Q: What does optB88-vdW//rev-vdW-DF2 give for the decomposition of surface-bound CH3C to surface-bound CH2C and hydrogen adatom on Mo(111) (remark: not checked against measurements)?
A: The ΔE_rxn (species adsorbed separately) is -0.29 eV.

Q: What does r2SCAN give for Ni solute at the Σ5(310)[001] STGB in fcc Ag (one impurity atom per 1.07 nm²) (remark: only its sign was checked against measurements)?
A: The Rice-Wang change in work of separation per solute atom, solute at its most stable site on either fracture surface (negative if embrittling) is 0.25 eV and the change in work of separation per area, solute in the most favourable surface site on either side of the fracture is 0.04 J m-2.

Task: estimate the r2SCAN+rVV10 result for wurtzite AlN with Sc on 33.3% of the cation sites (stress-free, one quasi-random Al32Sc16N48 cell) (remark: this method missed its lab check).
Answer: basal-plane high-frequency permittivity ε_∞,11, 3 ∥ c 4.97 and ε∞ (E ∥ c) 5.21

Q: What does PBEsol give for a vacant Al lattice site in zinc-blende aluminum phosphide (q = -3) (remark: a lower structure may have been missed; this charge state may not be the stable one)?
A: The phosphorus–vacancy separation for the 4 closest phosphorus atoms is 2.17 Å.

Q: What does HSE06 give for substitutional N at the O site in amorphous InGaZnO4 (at an O site originally bonded to Ga at 1.88 Å, Zn at 2.06 Å, Ga at 2.15 Å, In at 2.18 Å) (remark: a learned potential made the glass; not checked against measurements, and a related check on crystals missed; a single hole may be bound too weakly; one site in one model; may include the glass's own relaxation; includes a lasting rearrangement of the glass)?
A: The effective correlation energy U is 0.01 eV.

Task: estimate the LAK on r2SCAN geometries result for cubic SiC (3C, F-43m) with 3.12% of the carbon atoms replaced by aluminum (1.5×10²¹ cm⁻³) (neutral dopants arranged periodically, fixed undoped r2SCAN cell, without spin-orbit interaction) (remark: not checked against measurements; the valence band edge is ill-defined).
Answer: calculated mean energy of the second-lowest majority-spin impurity band in the gap (above the valence band edge) 1.07 eV, calculated bottom of the second-lowest majority-spin impurity band in the gap (above the valence band edge) 0.97 eV, calculated top of the second-lowest majority-spin impurity band in the gap (above the valence band edge) 1.23 eV, filling of the second-lowest majority-spin impurity band in the gap 100 %, share on Al of the second-lowest majority-spin impurity band in the gap 20 % and contribution from atoms neighbouring the Al impurity to the second-lowest-lying majority-spin defect band in the gap 29 %

Task: estimate the r2SCAN+rVV10 result for a gain peak (mostly the symmetric stretch of H bonded to B and Ge) in the infrared difference spectrum (after less before, reacting groups only, field normal to the surface, 20 cm-1 line width) of the step B2H6(g) → BH3* + BH3(g) (at the two atoms of one dimer (bare Ge and bare Ge)) on otherwise H-covered Si(001)-2×1, with its top layer of Ge (simulation cell of 2.4 nm²) (remark: not checked against measurements; this method's intensities are noisy on Si and Ge, and weak ones by twofold or more; the product may have lower forms).
Answer: per-cell gain in infrared absorption intensity, given as that of one equally tall line 8.3 km/mol

Task: estimate the r2SCAN result for a Ga atom (bonded to 4 O; 3.86 Å from the defect) at an O vacancy (charge 0; the missing O was bonded to 3 Ga; nearest metals Ga at 1.1 Å, Ga at 1.7 Å, Ga at 2.6 Å, Ga at 3.1 Å and Ga at 3.5 Å) in Ga2O3 with an amorphous structure (remark: not checked against measurements; a learned potential made the glass; with the core hole its sign may differ).
Answer: Ga 1s binding energy shift without final-state effects, relative to the Ga average in the defect-free film 0.12 eV and initial-state Ga 1s core-level binding energy shift relative to the same atom in the defect-free structure 0.02 eV

Q: What does rev-vdW-DF2 give for the NH2(ads) layer on hex-MoSi2(10-11) (Si-term.) (A = 1.07 nm²) (remark: the surface itself rearranges)?
A: The work function Φ at 7.5 nm⁻² is 2.40 eV, the Bader net charge per adsorbed species (mean) at 7.5/nm² is -0.77 e, the work function Φ at 9.4 nm⁻² is 2.43 eV, the Bader net charge per adsorbed species (mean) at 9.4/nm² is -0.78 e, the work function Φ at 11.2 nm⁻² is 2.44 eV and the Bader net charge per adsorbed species (mean) at 11.2/nm² is -0.78 e.

Task: estimate the PBEsol + harmonic transition-state theory on rescaled RPBE geometries and vibrations result for H migration by the interstitial mechanism in Co (space group Fm-3m) (ferromagnetic, no tunneling, under 1 bar of H2, as if the solution stayed dilute and no compound formed) (remark: the same calculation in RPBE missed its lab check on activation energies; beyond the dilute limit, so only a formal value).
Answer: log₁₀ of the permeability Φ (atoms m⁻¹ s⁻¹) at 100 °C 13.1

Task: estimate the CCSD(T)//ωB97X-D3(BJ) result for the gas-phase dissociative electron attachment e⁻ + Se(vinyl)2 → Se(vinyl)⁻ + C2H3 (remark: not checked against measurements).
Answer: thermochemical threshold E_th(0 K) 0.95 eV

Task: estimate the scalar-relativistic LDA result for an isolated neutral S–Br atom pair (lowest-lying state found, measured from the free-atom dissociation limit) (remark: not checked against measurements).
Answer: potential energy of interaction with the atoms 1.1 Å apart 66.51 eV, potential energy of interaction with the atoms 1.2 Å apart 41.61 eV, potential energy of interaction with the atoms 1.3 Å apart 24.92 eV, potential energy of interaction with the atoms 1.4 Å apart 13.94 eV, potential energy of interaction with the atoms 1.5 Å apart 6.836 eV and potential energy of interaction with the atoms 1.6 Å apart 2.315 eV

Q: What does PBEsol give for the band of the bend of OH bonded to Hf (mixed with the torsion of OH bonded to Hf; the lower in wavenumber of 2 such; one mode per cell) at the reacting site after the step Mo(CO)6 → Mo(CO)5* + CO on hydroxylated (-111)-oriented monoclinic HfO2 surface with 2.3 × 10¹⁴ terminal and 2.3 × 10¹⁴ bridging OH per cm² (simulation cell of 1.3 nm²) (remark: such values missed their lab check in r2SCAN+rVV10; the product may have lower forms; less sure, as it couples to atoms that were held)?
A: The harmonic normal-mode frequency is 720 cm⁻¹.

Task: estimate the PBE0-D3(BJ)//ωB97X-D3(BJ) result for the gas-phase bond fission of ZrFCl2 yielding ZrFCl + Cl (remark: not checked against measurements).
Answer: bond dissociation energy (BDE) at 0 K 5.29 eV

Task: estimate the r2SCAN result for Mg3Ir intermetallic (space group P63/mmc) (DFT-r2SCAN optimised crystal structure).
Answer: areal ballistic conductance for transport normal to the (0001) plane 0.490 ×10¹⁵ S/m², areal ballistic conductance for transport normal to the (10-10) plane 0.444 ×10¹⁵ S/m², areal ballistic conductance for transport normal to the (11-20) plane 0.444 ×10¹⁵ S/m² and areal ballistic conductance for transport normal to the (10-11) plane 0.492 ×10¹⁵ S/m²

Q: What does r2SCAN+rVV10 give for the reaction N-H* + Mo(MeCp)(CO)2(NO) → N-Mo(CO)2(NO)* + MeCpH (Mo(MeCp)(CO)2(NO) = dicarbonyl(methylcyclopentadienyl)(nitrosyl)molybdenum) on AlN(0001), with NH2 on three in four of the top Al atoms and NH3 on the rest (1.00 nm² cell) (remark: not checked against measurements; the gaseous product is hardly bound there; the polar slab has an unscreened field)?
A: The energy change of reaction from isolated reactants to adsorbed products is 2.03 eV.

Q: What does r2SCAN on r2SCAN+rVV10 geometries give for an N atom (in C3H8N; bonded to 2 C, and to Ti of the surface) of the adsorbed product of the step Hf(NEtMe)4 → Hf(NEtMe)3* + NEtMe* on clean TiN(100) surface (adsorbate coverage of 0.86 per nm²) (remark: the product may have lower forms)?
A: The ground-state QTAIM charge of N is -1.24 e.

Task: estimate the vdW-DF2 result for aniline adsorbed on bare Cu(100) (coverage 0.99 per nm², intact).
Answer: min. d(N–Cu), adsorbate N to surface Cu 2.31 Å

Task: estimate the HSE06+D3(BJ)//r2SCAN+rVV10 result for a 2-atom Au cluster on clean beta-phase Si3N4(0001) (not reacted with the substrate) (remark: the same calculation in r2SCAN+rVV10 missed its lab check; the surface is metastable, as it has a lower form; the flat form isn't level).
Answer: energy of the heaped or upright form less the flat-lying form 0.76 eV

Q: What does r2SCAN+rVV10 give for one Sb atom on free-standing graphene with a four-atom hole (one C and its three neighbours) whose 6 rim atoms each carry one H (where it lands) (remark: this method missed its lab check)?
A: The distance from the sheet's mid-plane is 1.58 Å.

Q: What does RPBE give for Sb on an interfacial Si site (coherent interface, C54 TiSi2(001) / O-terminated α-quartz SiO2(0001)) (1 solute atom/0.59 nm², supercell matching 1:1 surface cells, rotation θ = 0.1°, ε(SiO2) = -2.9%, -3.4%, with a < b < c) (remark: the same calculation in r2SCAN missed its lab check; an idealized interface, with no sites tried inside the SiO2; the conductor would break within itself first; the fracture surfaces are metastable; the bare oxygen-rich face may have a lower form)?
A: The change in ideal work of separation per segregant atom, Rice-Wang thermodynamic model, segregant on the TiSi2 fracture surface (negative if embrittling) is -0.94 eV.

Task: estimate the PBEsol + dilute-defect thermodynamics result for a Pd(Al) center in Pd2Al3 intermetallic (space group P-3m1) (2-fold Wyckoff position with site symmetry 3m.) (remark: not checked against measurements).
Answer: effective formation energy at 300 °C in the stoichiometric crystal 2.37 eV, E_f^eff (300 °C, 0.2 at.% excess Al) 2.99 eV and E_f^eff (300 °C, 0.2 at.% excess Pd) 1.59 eV

Task: estimate the HSE06 (partly with r2SCAN force constants) + T-matrix and Boltzmann transport result for an Au(Zn) center in B4 zinc oxide (1E20 defects/cm3 of charge -1, Au relaxes away from the ideal site, phonon scattering by carriers not included) (remark: the same calculation in r2SCAN missed its lab check on dopants that give free carriers; the defect's scattering is probably a little low).
Answer: average defect scattering rate of 1.5 THz phonons from the force-constant difference alone 3.1 ns⁻¹, average defect scattering rate of 2 THz phonons from the force-constant difference alone 16 ns⁻¹, average defect scattering rate of 3 THz phonons from the force-constant difference alone 67 ns⁻¹ and average defect scattering rate of 4 THz phonons from the force-constant difference alone 65 ns⁻¹

Task: estimate the B2GP-PLYP-D3(BJ)//ωB97X-D3(BJ) result for the gas-phase dissociative ionization e⁻ + ZnCl2(NHMe2) → ZnCl2 + HNMe2⁺ + 2 e⁻ (remark: not checked against measurements).
Answer: thermochemical threshold E_th(0 K) 9.28 eV

Q: What does LAK on r2SCAN geometries give for an H atom (neighbours Zn at 1.69 Å (which has 3 O), Zn at 1.75 Å (4 O); nearest O at 2.57 and 2.82 Å) at an O vacancy holding one H (charge 0; as H on metal; the missing O was bonded to 1 In and 2 Zn; nearest metals In at 1.6 Å, Zn at 2.2 Å, Zn at 2.4 Å, Zn at 3.1 Å and Ga at 3.4 Å) in amorphous In-Ga-Zn oxide (In:Ga:Zn = 1:1:2) (remark: not checked against measurements; a learned potential made the glass; it may ionize in a larger cell; this form is never the stable one in HSE06)?
A: The isotropic hyperfine coupling a_iso(¹H) is 11.9 MHz, the principal ¹H hyperfine coupling constant of least magnitude is 11.1 MHz, the intermediate-magnitude principal value of the ¹H hyperfine tensor is 11.6 MHz and the ¹H hyperfine coupling tensor principal component (largest in magnitude) is 13.0 MHz.

Task: estimate the PBEsol (partly with r2SCAN force constants) + T-matrix and Boltzmann transport result for interstitial Fe in α-Al2O3 (space group R-3c) (charge +2, no free-carrier scattering, 1e20 defects/cm³) (remark: the same calculation in r2SCAN missed its lab check on dopants that give free carriers; the defect's scattering is probably a little low).
Answer: phonon thermal conductivity normal to the c-axis at 300 K 28.6 W m-1 K-1 and phonon thermal conductivity parallel to the c-axis at T = 300 K 29.1 W m-1 K-1

Q: What does r2SCAN on r2SCAN+rVV10 geometries give for one CO2 molecule in organosilicate glass (SiCOH) with one methyl group to three Si (modelled as Si30C10O55H30) (at one cell's bottleneck, centred 1.24 Å from the nearest atom of the undisturbed glass, closest contact C to H 2.37 Å) (remark: not checked against measurements; the glass is a bond-switching model; one of the path's saddles is unconfirmed, so the barrier may be too low)?
A: The permeation activation energy E_P (maximum along the most favorable pathway through the glass, measured from the free gas) is 0.42 eV and the diffusion energy barrier ΔE_diff (top of the easiest pathway through the glass, with the lowest-energy site as zero) is 0.59 eV.

Q: What does ωB97X-D3(BJ) give for gaseous AlCl2 (name: aluminium dichloride)?
A: The zero-point vibrational energy is 0.075 eV.

Task: estimate the ωB97M-V/SMD//B3LYP-D4 result for H2O2 + Si(OH)3(OSi(OH)3) → Si(OH)3(OOH) + Si(OH)4 (in water) (1 mol dm⁻³ in pure water, undissociated forms, no explicit solvent) (remark: checked against only a few measurements).
Answer: Gibbs free energy of reaction at 25 °C 23.8 kJ/mol and E_el(products) − E_el(reactants) 33.2 kJ/mol

Task: estimate the r2SCAN on r2SCAN+rVV10 geometries result for intact adsorbed Sn(NMe2)4 on clean (0001) surface of ruthenium (adsorbate coverage of 0.99 per nm²) (remark: partly dissociated, with a bond stretched by over 18%; at best metastable, as a reacted form is lower).
Answer: surface work function in the presence of the adsorbate 3.98 eV

Task: estimate the r2SCAN+rVV10 result for one Cs atom on free-standing monolayer 1H-MoS2 with one S vacancy in the upper face (where it lands from below).
Answer: Bader partial charge of cesium 0.91 e, Hirshfeld-partitioned spin magnetization on Cs 0.00 μB, total spin magnetic moment 1 μB and shortest Cs–S distance d_min 3.38 Å

Task: estimate the r2SCAN-D4//PBE0-D3(BJ) result for the gas-phase reaction Ni(dmamp)2 + H2O → Ni(OH)(dmamp) + Hdmamp (dmamp: 1-dimethylamino-2-methyl-2-propoxo) (remark: not checked against measurements; the saddle lies below the separated products; a ground state's spin is unsure; the program warned about an electronic state; the products need a change of spin; the barrier from the reactants' complex may be much higher).
Answer: single-step enthalpy barrier at 298 K from separated reactants 35.0 kJ/mol